{"formula": "S–Co pair (neutral atoms, isolated)", "case": "lowest electronic state found, unrestricted calculation", "xc": "scalar-relativistic r2SCAN", "total spin squared ⟨S²⟩ at an interatomic distance of 0.2 Å": 0.75, "total spin squared ⟨S²⟩ at an interatomic distance of 0.25 Å": 0.77, "total spin squared ⟨S²⟩ at an interatomic distance of 0.3 Å": 0.82, "total spin squared ⟨S²⟩ at an interatomic distance of 0.35 Å": 1.10, "total spin squared ⟨S²⟩ at an interatomic distance of 0.4 Å": 0.76, "total spin squared ⟨S²⟩ at an interatomic distance of 0.45 Å": 0.75}
{"formula": "gas-phase dissociative ionization e⁻ + Mg(NH2)(OtBu) → Mg(NH2)⁺ + OtBu + 2 e⁻", "xc": "PBE0-D3(BJ)//ωB97X-D3(BJ)", "remark": "not checked against measurements", "minimum energy thermochemically required for the reaction at 0 K [eV]": 11.12}
{"formula": "Re(0001) with 3.8 F per nm² on its terrace", "case": "etch step *ReF5 + *F → ReF6(g) (the Re is an adatom, and takes F from the terrace), 1.05 nm² cell", "xc": "RPBE//r2SCAN+rVV10", "remark": "not checked against measurements; a higher saddle may lie on the way; the open-shell product is less sure", "overall barrier including desorption (largest rise from any state to a later one) [eV]": 1.10}
{"formula": "iridium acetylacetonate complex Ir(acac)3 adsorbed on Ir(211)", "case": "acac: acetylacetonate", "xc": "rev-vdW-DF2", "remark": "this method missed its lab check on binding energies", "harmonic-oscillator adsorption free energy at 10 Pa, 200 °C [eV]": -1.53, "harmonic-oscillator adsorption free energy at 10 Pa, 300 °C [eV]": -1.17, "harmonic-oscillator adsorption free energy at 10 Pa, 400 °C [eV]": -0.81}